| compound | symmetry | theory | result |
|---|---|---|---|
| monoclinic potassium gadolinium chloride K₃GdCl₆ | P2₁/c, monoclinic | r2SCAN+rVV10 shifted to the HSE06 gap | direct optical absorption onset E_onset at 1 μm⁻¹ 6.66 eV; calculated E_onset − Eg 0.05 eV; direct optical absorption onset E_onset at 10 μm⁻¹ 7.90 eV; direct absorption coefficient at 589 nm 0.00 per μm; maximum theoretical PV efficiency for a 0.5-micrometer-thick absorber (direct absorption only) 0.0 % |
| orthorhombic SrGdO₄B | Pnma, orthorhombic | DFT-r2SCAN | heat of formation -3.30 eV atom⁻¹ |
| monoclinic intermetallic Pt₂SnBi₂ | P2₁/m, monoclinic | r2SCAN+rVV10 | 5d-projected local density of states at the Fermi level per eV per platinum atom 0.20; 5s-projected local density of states at the Fermi level per eV per tin atom 0.080; 5p-projected local density of states at the Fermi level per eV per tin atom 0.37; 6s-projected local density of states at the Fermi level per eV per bismuth atom 0.030; 6p-projected local density of states at the Fermi level per eV per bismuth atom 0.42 |
| NaCoScCl6 | P-31c | r2SCAN+U | electron effective mass in the ab plane 36 m0 |